Q: What does r2SCAN+rVV10 give for Y2SiI2 in R-3m?
A: The VB1–VB2 splitting is 0.00 eV.

Q: What does DFT (r2SCAN) give for Na2SnSiO4(CO3) in P21/m?
A: The VB1–VB2 splitting is 0.00 eV.

Q: What does r2SCAN+rVV10 give for Rb2PdICl3 in Amm2?
A: The VB1–VB2 splitting is 0.46 eV.

Q: What does r2SCAN+rVV10 give for Na2LaAcSe4 in P2/m?
A: The VB1–VB2 splitting is 0.05 eV.

Q: What does DFT (r2SCAN) give for La2Hf2O5Se2 in I4/mmm?
A: The VB1–VB2 splitting is 0.00 eV.

Q: What does r2SCAN+rVV10 give for C17H16Cl2N2 in P-1?
A: The VB1–VB2 splitting is 0.18 eV.

Q: What does DFT (r2SCAN) give for Ba2Bi2O5 in P21/c?
A: The VB1–VB2 splitting is 0.03 eV.

Task: estimate the DFT (r2SCAN) result for orthorhombic tungsten(VI) oxide in Pbcn.
Answer: VB1–VB2 splitting 0.00 eV

Q: What does r2SCAN+rVV10 give for C18H12O4S4 in P-1?
A: The VB1–VB2 splitting is 0.49 eV.

Task: estimate the r2SCAN+rVV10 result for C10H10BrNO3S in P-1.
Answer: VB1–VB2 splitting 0.07 eV

Q: What does DFT (r2SCAN) give for Ba2YNbO6 (BYNO) in I4/m?
A: The VB1–VB2 splitting is 0.00 eV.

Q: What does r2SCAN+rVV10 give for CdSb2H4F16 in P-1?
A: The VB1–VB2 splitting is 0.00 eV.

Q: What does r2SCAN+rVV10 give for Rb2PtP2 in Cmcm?
A: The VB1–VB2 splitting is 0.91 eV.

Task: estimate the DFT (r2SCAN) result for Rb3Ge2TaO8 in P-3m1.
Answer: VB1–VB2 splitting 0.09 eV

Q: What does r2SCAN+rVV10 give for C13H12BF2N3 in P-1?
A: The VB1–VB2 splitting is 0.03 eV.

Task: estimate the r2SCAN+rVV10 result for NaSrScCl6 in P-31c.
Answer: VB1–VB2 splitting 0.03 eV

Q: What does DFT (r2SCAN) give for Zn2P2S7 in C2?
A: The VB1–VB2 splitting is 0.21 eV.

Task: estimate the r2SCAN+rVV10 result for Sr6N2Te3 in R-3c.
Answer: VB1–VB2 splitting 0.30 eV

Task: estimate the r2SCAN+rVV10 result for C12H8CdN4O2 in P21/c.
Answer: VB1–VB2 splitting 0.00 eV

Q: What does r2SCAN+rVV10 give for MgGe2Te3 in Immm?
A: The VB1–VB2 splitting is 1.01 eV.

Task: estimate the DFT (r2SCAN) result for Ca3MgSn2 in Ibam.
Answer: VB1–VB2 splitting 0.06 eV

Q: What does r2SCAN+rVV10 give for Bi2GeS4 in Pnma?
A: The VB1–VB2 splitting is 0.00 eV.

Task: estimate the r2SCAN+rVV10 result for K5CuTeS2 in P4/mmm.
Answer: VB1–VB2 splitting 0.00 eV

Q: What does r2SCAN+rVV10 give for C7H2F4N2O in P21/c?
A: The VB1–VB2 splitting is 0.00 eV.